Simulation summary

With r²SCAN, we obtain for a neutral missing oxygen atom (v(O)) (site 3 of 3) in Sc₆O₅ [C2/m] (33-atom supercell) a density of states within about 0.4 eV of the Fermi level of 0.484 states/eV per atom.